Simulation summary

According to HSE06 on r²SCAN geometries, an In atom (bonded to 6 O; 2.46 Å from the defect) at an O vacancy holding two H (charge +2; as one H on metal and a hydroxyl; the missing O was bonded to 1 In and 2 Ga; nearest metals Ga at 2.0 Å, Ga at 2.1 Å, In at 2.4 Å, In at 3.0 Å and Ga at 3.7 Å) in amorphous In-Ga oxide (In:Ga = 2:1) (remark: such values missed their lab check, which had only other elements; a learned potential made the glass) has a QCC C_Q for In-115 of -234 MHz. At the HSE06-D3(BJ)//r²SCAN+rVV10 level, the etch step (*Si)2(*SiF)CF + F(g) → (*Si)2CF2 + *SiF• (F• breaking the C-Si dimer bond, from the C side; C in place of the reacting Si atom) on dimer-reconstructed Si(100)-(2×1) surface with each dimer atom capped by one F (1.18 nm² cell) (remark: not checked against measurements) shows an energy of reaction at the most stable site found, referenced to the separated reactants of -2.46 eV. According to HSE06 hybrid DFT, C_O–Ge_Al in alpha-alumina in No. 167 (charge +1, spin 1, about C1 symmetry, nucleus: Al with 5 O at 1.79 to 1.99 Å and 1 C at 2.19 Å, 2.19 Å from the atom with the most spin) (remark: the sign means little, as η is near 1) has a ²⁷Al quadrupolar coupling constant of 4.05 MHz and an electric field gradient asymmetry parameter of 0.92. At the RPBE-D3//r²SCAN+rVV10 level, GaMe3 adsorbed on AlN(10-10), with one NH2 on each top Al and one H on each top N (coverage 1.08 per nm², intact) (remark: not checked against measurements) shows an energy of adsorption, negative when adsorption is favorable of -0.93 eV. At the B2GP-PLYP-D3(BJ)//ωB97X-D3(BJ) level, the gas-phase dissociative electron attachment e⁻ + Ti(NCO)(NMe2)3 → Ti(NMe2)3 + NCO⁻ (remark: not checked against measurements) shows a minimum energy thermochemically required for the reaction at 0 K of 1.74 eV. At the HSE06 hybrid DFT level, an Al vacancy near the interface of Al₀.₂₅Ga₀.₇₅N strained in-plane to the GaN(0001) lattice (6.1 Å into the Al0.25Ga0.75N from interface 2, the N face, (000-1), of GaN against Al0.25Ga0.75N, at a site bonded to 4 N) (remark: one site in one model; a metastable level; the defect moves or rebonds away from this site; this method missed its lab check; includes rebonding) shows a vertical trap level above EV of GaN, charge state +3 → +2 of 2.03 eV, an E(q = +2, geometry of q = +3) − E(q = +2, relaxed geometry) of 1.16 eV, a vertical trap level above EV of GaN, charge state +2 → +3 of -0.34 eV, an E(q = +3, geometry of q = +2) − E(q = +3, relaxed geometry) of 1.20 eV and a ΔQ (+3/+2) of 14.2 amu^½ Å. At the r2SCAN meta-GGA level, a Ga atom (with a share of the trapped electrons; neighbours O at 1.86, 1.88 and 1.90 Å; nearest metal Ga at 2.40 Å; 2.78 Å from the defect) at interstitial H (charge -1; as a hydroxyl; nearest metals Ga at 2.5 Å, Ga at 2.8 Å, Ga at 2.8 Å, Ga at 2.8 Å and Zn at 3.2 Å) in a-GaZnO (Ga:Zn = 5:1) (remark: not checked against measurements; a learned potential made the glass; metals trap two of the electrons; without the cell's charged background, about 0.2 eV higher per unit of positive charge; with the core hole its sign may differ) shows an initial-state ΔBE(Ga 1s) vs. the Ga mean in the defect-free film of -0.32 eV and a Ga 1s binding energy shift in the initial-state approximation, relative to the same atom without the defect of 0.06 eV. At the HSE06 on r²SCAN geometries level, a Ga atom (bonded to 4 O at 1.83 to 1.87 Å) in amorphous phase of In-Ga-Zn-O with 2:1:2 cation stoichiometry (defect-free, quenched sample 7) (remark: such values missed their lab check; a learned potential made the glass) shows a ⁷¹Ga NMR quadrupolar coupling parameter C_Q of -10.6 MHz. According to HSE06 hybrid DFT, S_C–S_C in cubic carbon in No. 227 (charge +1, spin 1/2, about C2h symmetry, nucleus: C with 3 C at 1.51 to 1.55 Å and 1 S at 1.73 Å, 1.73 Å from the atom with the most spin, mean of 4 alike) has a carbon-13 contact hyperfine coupling of 106 MHz, a dipolar part of the ¹³C hyperfine interaction, (A∥ − A_iso)/2 of 9.76 MHz, a net spin within the atom's Voronoi cell of 0.091 electrons, a s-orbital spin population in the atom's PAW sphere of 0.015 electrons and a Np↑ − Np↓ in the atom's PAW sphere of 0.049 electrons. At the r²SCAN+rVV10 level, a substrate-free TiO₂ film (tetragonal rutile, P42/mnm) with (110) orientation and 6 layers of cations (2×1 cell, bare, doped with 2 Lu for Ti and 1 O vacancy per 38 Å² cell, dopants in the second cation layer) (remark: this method missed its lab check) shows a Lu segregation energy relative to the film center, negative when favorable of -0.387 eV per Lu. At the CCSD(T)//ωB97X-D3(BJ) level, the gas-phase dissociative ionization e⁻ + Sc(SMe)3 → Sc(SMe)2 + SMe⁺ (rearranged) + 2 e⁻ (remark: not checked against measurements) shows a minimum energy thermochemically required for the reaction at 0 K of 11.83 eV. According to HSE06 hybrid DFT, Cr_Si in zinc-blende Si₀.₅Ge₀.₅ in No. 216 (an ordered alloy, charge 0, spin 1, about Td symmetry, nucleus: Si with 4 Ge at 2.39 to 2.40 Å, 3.92 Å from the atom with the most spin, mean of 12 alike) (remark: may be spin-contaminated; the isotropic part lacks core polarization) has an isotropic hyperfine constant a(²⁹Si) of -6.79 MHz and an anisotropic part b of the silicon-29 hyperfine interaction (where A∥ = a + 2b) of 0.75 MHz. According to r²SCAN+rVV10, a single W adatom on two layers of pseudomorphic Nb on Mo(110) (remark: not checked against measurements; the added element's arrangement is assumed) has a ΔE_hop, easy direction of 0.393 eV. According to HISS, a Si dangling bond (backed by three Si) near the interface of HfO2 on Si(001) (0.7 Å into the Si from interface 2, the lower (001) face of Si against HfO2, total charge 0, reaction: Si-H + NH3 → Si-NH2 + H2) (remark: one path at one site in one model; an end point may not be fully relaxed; the products have a lower arrangement; not checked against measurements) has a reaction energy of -0.06 eV. According to HSE06-D3(BJ) on r²SCAN+rVV10 geometries, a bilayer of GaSe-type Ga2SeTe (Se-Ga-Ga-Te from the bottom) on SnSe2 in AbC BaaB stacking (sites lettered from the bottom, anions in capitals, strained to a common lattice) (remark: not checked against measurements) has a dipole potential step (upper vacuum relative to lower vacuum) of 341.1 mV. According to HSE06 hybrid DFT, interstitial O at the interface between SiO₂ and Si₀.₇₅Ge₀.₂₅(001) strained to the Si lattice (1.9 Å into the amorphous SiO2 from interface 1, bonded to 1 Ge + 2 Si at charge +1, bonded to 2 Si at charge -2) (remark: one site in one model; one charge is only metastable; its depth differs with its charge; this method missed its lab check) has a thermodynamic charge transition level ε(+1/0) referenced to the Si₀.₇₅Ge₀.₂₅ valence band maximum of -1.58 eV, a trap depth below the Si₀.₇₅Ge₀.₂₅ conduction band edge, +1/0 transition of 2.49 eV, an Et − Ev (+1/0), a-SiO₂ of 2.28 eV and an energy from the +1/0 transition level up to the amorphous SiO₂ CBM of 5.19 eV.